Simulation summary

a-SiO₂ with a surface OH coverage of 4.1 per nm², reaction [C4H9O3P]H* + RuO4 → [C4H9O3P]ORuO2(OH)* at a full inhibitor layer of butylphosphonic acid (bound by BuPO3H2 + OH* → PC4H10O3* + H2O; 3.4 per nm²), lateral cell area: 1.45 nm² | rev-vdW-DF2//r²SCAN+rVV10 (remark: not checked against measurements; one patch of a glass that a learned potential made; the slab has a lower form) | saddle-point energy relative to the isolated reactants 0.65 eV | reaction barrier from the adsorbed state 1.19 eV | E(adsorbed products) − E(separated reactants) -0.96 eV